| formula | space group | functional | result |
|---|---|---|---|
| Au2Al2Se3Te | C2, No. 5 | DD-r²SCANH | theoretical electronic band gap 2.1 eV |
| Nb6PdRh | Pm-3, No. 200 | sX-LDA | DOS near EF (about ±0.4 eV) 0.773 states/eV per atom |